DFT results

Crystal; Space group; System; Functional; Remark; Result
AlB₃N₄; Cm, No. 8; ε_[100] = +1.6%, uniaxial; rev-vdW-DF2; -; "strain energy 1.243 meV atom⁻¹; uniaxial stress (tension positive) 2.939 GPa"
KNbO3; Amm2; +2.25% shear strain between [001] and [100]; vdW-DF3-opt2; -; "strain energy 1.554 meV atom⁻¹; shear stress τ 1.828 GPa"
LaAuSe₂; Pnnm, No. 58; -3% (010) biaxial strain; r2SCAN+SOC; -; "strain energy 5.392 meV atom⁻¹; average of the two in-plane principal stresses (tension taken as positive) -1.026 GPa"
GaAl2N3; Imm2; -1% biaxial strain in the (001) plane; GGA-PBEsol; -; "strain energy 1.910 meV atom⁻¹; average of the two in-plane principal stresses (tension taken as positive) -2.792 GPa"
Cu₂CaGeTe₄; I4̄2m, No. 121; -0.8% (100) biaxial strain; GAM; -; "strain energy 0.564 meV atom⁻¹; average of the two in-plane principal stresses (tension taken as positive) -0.277 GPa"
ordered In₀.₅Al₀.₅P₀.₅As₀.₅; R3m, No. 160; +3% equibiaxial strain in (0001), other strain components zero; PET-OMat-S (machine-learned potential); -; "strain energy 20.41 meV atom⁻¹; average of the two in-plane principal stresses (tension taken as positive) 4.051 GPa"
ScZrTaO₆; P4₂nm, No. 102; +2.4% equibiaxial strain in (001), other strain components zero; MACE-MPA-0+D3(BJ) (machine-learned potential); -; "strain energy 17.93 meV atom⁻¹; average of the two in-plane principal stresses (tension taken as positive) 9.111 GPa"
KB3S5; P1; +2.4% uniaxial strain along [010]; r²SCAN; -; "strain energy 4.672 meV atom⁻¹; uniaxial stress (tension positive) 2.990 GPa"
InAl₂PAs₂; P3m1, No. 156; +2% [0001] uniaxial strain, lateral dimensions fixed; GGA-PBEsol; -; "strain energy 3.908 meV atom⁻¹; uniaxial stress (tension positive) 2.638 GPa"
Mg2AlGa3O8; R-3m; +4.5% shear strain between [11-20] and [1-100]; r²SCAN; -; "strain energy 6.548 meV atom⁻¹; shear stress τ 4.598 GPa"
OsSi₄P₄; P1, No. 1; ε_[010] = -3%, uniaxial; GGA-PBEsol; -; "strain energy 10.10 meV atom⁻¹; uniaxial stress (tension positive) -6.405 GPa"
Zn₆S₃Se₂Te; P3m1, No. 156; -0.75% (0001) biaxial strain; r²SCAN; -; "strain energy 1.069 meV atom⁻¹; average of the two in-plane principal stresses (tension taken as positive) -1.049 GPa"
L21 NbFe₂Al; -; +1% (110) biaxial strain; vdW-DF; -; "strain energy 2.986 meV atom⁻¹; average of the two in-plane principal stresses (tension taken as positive) 3.558 GPa"
chalcopyrite ZnSnP2; I-42d; +2% biaxial strain in the (001) plane; GGA-PBEsol; -; "strain energy 5.652 meV atom⁻¹; average of the two in-plane principal stresses (tension taken as positive) 2.040 GPa"
L12 Pd₃Sn; Pm3̄m, No. 221; +3% equibiaxial strain in (110), other strain components zero; r²SCAN; -; "strain energy 30.21 meV atom⁻¹; average of the two in-plane principal stresses (tension taken as positive) 9.216 GPa"
anti-CdI2-type Ti₂O; -; ε_[11̄00] = -2%, uniaxial; SevenNet-l3i5 (machine-learned potential); -; "strain energy 4.185 meV atom⁻¹; uniaxial stress (tension positive) -5.380 GPa"
ordered Ga₀.₇₅Al₀.₂₅P₀.₂₅As₀.₇₅; Pmm2, No. 25; +1.5% (001) biaxial strain; optB86b-vdW; -; "strain energy 3.497 meV atom⁻¹; average of the two in-plane principal stresses (tension taken as positive) 1.624 GPa"
ordered In₀.₅Al₀.₅Sb₀.₂₅As₀.₇₅; P4̄m2, No. 115; +1.5% [001] uniaxial strain, lateral dimensions fixed; LDA; -; "strain energy 1.611 meV atom⁻¹; uniaxial stress (tension positive) 1.293 GPa"
HgSe; Pnma, No. 62; -2.25% equibiaxial strain in (100), other strain components zero; PET-OMAD-S+D3(BJ) (machine-learned potential); doubtful: it relaxed to a cell whose proportions differ from the given one's by over 8%; "strain energy 8.001 meV atom⁻¹; average of the two in-plane principal stresses (tension taken as positive) -2.412 GPa"
Au₃NbTe₄; P4̄3m, No. 215; -2% (110) biaxial strain; GGA-PBEsol; -; "strain energy 4.533 meV atom⁻¹; average of the two in-plane principal stresses (tension taken as positive) -1.250 GPa"
ZnGeO₃; Amm2, No. 38; ε_[010] = +2%, uniaxial; SevenNet-l3i5 (machine-learned potential); -; "strain energy 3.392 meV atom⁻¹; uniaxial stress (tension positive) 3.697 GPa"
chalcopyrite ZnGeSb₂; I4̄2d, No. 122; -3% (001) biaxial strain; GGA-PBEsol; -; "strain energy 13.16 meV atom⁻¹; average of the two in-plane principal stresses (tension taken as positive) -2.619 GPa"
MnPtNi4; Cmmm; -0.75% uniaxial strain along [100]; SevenNet-l3i5 (machine-learned potential); -; "strain energy 0.281 meV atom⁻¹; uniaxial stress (tension positive) -0.953 GPa"
ZrTiPt2Si2; P-4m2; -3% biaxial strain in the (001) plane; LAK; -; "strain energy 24.14 meV atom⁻¹; average of the two in-plane principal stresses (tension taken as positive) -7.109 GPa"